Relaxed structures from a DFT study of a single Ag adatom at a close-packed step of Au(100)

They can include metastable forms and reference structures, such as a clean host or a free molecule. Learned potentials proposed many of the starting structures, and made any amorphous part.

A clean slab (Au80), relaxed in r2SCAN+rVV10 with the first 40 atoms held:
80
Lattice="11.5985 0 0 1.4498 13.2085 0 0 0 24.1" pbc="T T F"
Au 1.45 8.753 2
Au 4.349 8.753 2
Au 7.249 8.753 2
Au 10.149 8.753 2
Au 1.45 11.617 2.45
Au 4.349 11.617 2.45
Au 7.249 11.617 2.45
Au 10.149 11.617 2.45
Au 2.9 1.273 2.9
Au 5.799 1.273 2.9
Au 8.699 1.273 2.9
Au 11.598 1.273 2.9
Au 2.9 4.138 3.35
Au 5.799 4.138 3.35
Au 8.699 4.138 3.35
Au 11.598 4.138 3.35
Au 2.9 7.002 3.8
Au 5.799 7.002 3.8
Au 8.699 7.002 3.8
Au 11.598 7.002 3.8
Au 2.9 9.867 4.251
Au 5.799 9.867 4.251
Au 8.699 9.867 4.251
Au 11.598 9.867 4.251
Au 2.9 12.731 4.701
Au 5.799 12.731 4.701
Au 8.699 12.731 4.701
Au 11.598 12.731 4.701
Au 1.45 2.387 5.151
Au 4.349 2.387 5.151
Au 7.249 2.387 5.151
Au 10.149 2.387 5.151
Au 1.45 5.252 5.601
Au 4.349 5.252 5.601
Au 7.249 5.252 5.601
Au 10.149 5.252 5.601
Au 1.45 8.116 6.051
Au 4.349 8.116 6.051
Au 7.249 8.116 6.051
Au 10.149 8.116 6.051
Au 1.45 11.011 6.513
Au 4.35 11.011 6.513
Au 7.25 11.011 6.513
Au 10.149 11.011 6.513
Au 2.898 0.601 7.001
Au 5.798 0.601 7.001
Au 8.697 0.601 7.001
Au 11.597 0.601 7.001
Au 2.899 3.486 7.384
Au 5.799 3.486 7.384
Au 8.698 3.486 7.384
Au 11.598 3.486 7.384
Au 2.899 6.345 7.834
Au 5.798 6.345 7.834
Au 8.698 6.345 7.834
Au 11.598 6.345 7.834
Au 2.9 9.239 8.23
Au 5.799 9.239 8.23
Au 8.699 9.239 8.23
Au 11.598 9.239 8.23
Au 2.897 12.248 8.941
Au 5.796 12.248 8.941
Au 8.696 12.248 8.941
Au 11.596 12.248 8.941
Au 1.447 1.834 9.225
Au 4.347 1.834 9.225
Au 7.247 1.834 9.225
Au 10.146 1.834 9.225
Au 1.448 4.616 9.633
Au 4.348 4.616 9.633
Au 7.247 4.616 9.633
Au 10.147 4.616 9.633
Au 1.45 7.437 10.044
Au 4.35 7.437 10.044
Au 7.25 7.437 10.044
Au 10.149 7.437 10.044
Au 1.448 10.281 10.374
Au 4.348 10.281 10.374
Au 7.247 10.281 10.374
Au 10.147 10.281 10.374

A clean slab (Au80), relaxed in PBEsol with the first 40 atoms held:
80
Lattice="11.549 0 0 1.4436 13.1521 0 0 0 23.9971" pbc="T T F"
Au 1.444 8.715 1.992
Au 4.331 8.715 1.992
Au 7.218 8.715 1.992
Au 10.105 8.715 1.992
Au 1.444 11.568 2.44
Au 4.331 11.568 2.44
Au 7.218 11.568 2.44
Au 10.105 11.568 2.44
Au 2.887 1.268 2.888
Au 5.774 1.268 2.888
Au 8.662 1.268 2.888
Au 11.549 1.268 2.888
Au 2.887 4.12 3.336
Au 5.774 4.12 3.336
Au 8.662 4.12 3.336
Au 11.549 4.12 3.336
Au 2.887 6.972 3.784
Au 5.774 6.972 3.784
Au 8.662 6.972 3.784
Au 11.549 6.972 3.784
Au 2.887 9.825 4.232
Au 5.774 9.825 4.232
Au 8.662 9.825 4.232
Au 11.549 9.825 4.232
Au 2.887 12.677 4.681
Au 5.774 12.677 4.681
Au 8.662 12.677 4.681
Au 11.549 12.677 4.681
Au 1.444 2.377 5.129
Au 4.331 2.377 5.129
Au 7.218 2.377 5.129
Au 10.105 2.377 5.129
Au 1.444 5.229 5.577
Au 4.331 5.229 5.577
Au 7.218 5.229 5.577
Au 10.105 5.229 5.577
Au 1.444 8.081 6.025
Au 4.331 8.081 6.025
Au 7.218 8.081 6.025
Au 10.105 8.081 6.025
Au 1.444 10.962 6.484
Au 4.332 10.962 6.484
Au 7.219 10.962 6.484
Au 10.106 10.962 6.484
Au 2.886 0.603 6.963
Au 5.773 0.603 6.963
Au 8.661 0.603 6.963
Au 11.548 0.603 6.963
Au 2.886 3.476 7.352
Au 5.773 3.476 7.352
Au 8.661 3.476 7.352
Au 11.548 3.476 7.352
Au 2.886 6.324 7.799
Au 5.774 6.324 7.799
Au 8.661 6.324 7.799
Au 11.548 6.324 7.799
Au 2.888 9.201 8.2
Au 5.775 9.201 8.2
Au 8.663 9.201 8.2
Au 11.55 9.201 8.2
Au 2.886 12.18 8.874
Au 5.773 12.18 8.874
Au 8.661 12.18 8.874
Au 11.548 12.18 8.874
Au 1.441 1.82 9.164
Au 4.328 1.82 9.164
Au 7.215 1.82 9.164
Au 10.103 1.82 9.164
Au 1.441 4.602 9.575
Au 4.328 4.602 9.575
Au 7.216 4.602 9.575
Au 10.103 4.602 9.575
Au 1.444 7.416 9.99
Au 4.332 7.416 9.99
Au 7.219 7.416 9.99
Au 10.106 7.416 9.99
Au 1.444 10.247 10.33
Au 4.331 10.247 10.33
Au 7.218 10.247 10.33
Au 10.106 10.247 10.33

A clean slab (Au80), relaxed in RPBE with the first 40 atoms held:
80
Lattice="11.8743 0 0 1.4843 13.5226 0 0 0 24.6731" pbc="T T F"
Au 1.484 8.961 2.048
Au 4.453 8.961 2.048
Au 7.421 8.961 2.048
Au 10.39 8.961 2.048
Au 1.484 11.893 2.508
Au 4.453 11.893 2.508
Au 7.421 11.893 2.508
Au 10.39 11.893 2.508
Au 2.969 1.303 2.969
Au 5.937 1.303 2.969
Au 8.906 1.303 2.969
Au 11.874 1.303 2.969
Au 2.969 4.236 3.43
Au 5.937 4.236 3.43
Au 8.906 4.236 3.43
Au 11.874 4.236 3.43
Au 2.969 7.169 3.891
Au 5.937 7.169 3.891
Au 8.906 7.169 3.891
Au 11.874 7.169 3.891
Au 2.969 10.101 4.352
Au 5.937 10.101 4.352
Au 8.906 10.101 4.352
Au 11.874 10.101 4.352
Au 2.969 13.034 4.812
Au 5.937 13.034 4.812
Au 8.906 13.034 4.812
Au 11.874 13.034 4.812
Au 1.484 2.444 5.273
Au 4.453 2.444 5.273
Au 7.421 2.444 5.273
Au 10.39 2.444 5.273
Au 1.484 5.377 5.734
Au 4.453 5.377 5.734
Au 7.421 5.377 5.734
Au 10.39 5.377 5.734
Au 1.484 8.309 6.195
Au 4.453 8.309 6.195
Au 7.421 8.309 6.195
Au 10.39 8.309 6.195
Au 1.485 11.263 6.655
Au 4.453 11.263 6.655
Au 7.422 11.263 6.655
Au 10.39 11.263 6.655
Au 2.967 0.604 7.164
Au 5.936 0.604 7.164
Au 8.904 0.604 7.164
Au 11.873 0.604 7.164
Au 2.968 3.574 7.55
Au 5.937 3.574 7.55
Au 8.905 3.574 7.55
Au 11.874 3.574 7.55
Au 2.967 6.503 8.015
Au 5.936 6.503 8.015
Au 8.905 6.503 8.015
Au 11.873 6.503 8.015
Au 2.968 9.467 8.431
Au 5.937 9.467 8.431
Au 8.905 9.467 8.431
Au 11.874 9.467 8.431
Au 2.965 12.543 9.151
Au 5.934 12.543 9.151
Au 8.903 12.543 9.151
Au 11.871 12.543 9.151
Au 1.482 1.884 9.42
Au 4.45 1.884 9.42
Au 7.419 1.884 9.42
Au 10.388 1.884 9.42
Au 1.483 4.731 9.846
Au 4.451 4.731 9.846
Au 7.42 4.731 9.846
Au 10.389 4.731 9.846
Au 1.484 7.619 10.273
Au 4.453 7.619 10.273
Au 7.421 7.619 10.273
Au 10.39 7.619 10.273
Au 1.482 10.541 10.625
Au 4.451 10.541 10.625
Au 7.419 10.541 10.625
Au 10.388 10.541 10.625
